Calculated properties

r2SCAN meta-GGA gives trigonal GaAl2P3 (P3m1) a calculated smallest direct gap of 2.538 eV.
HSE06@PBE predicts that Na2TaNbO6 (R3) (+2% biaxial strain in the (0001) plane, other dimensions held) has a calculated smallest direct gap of 6.137 eV.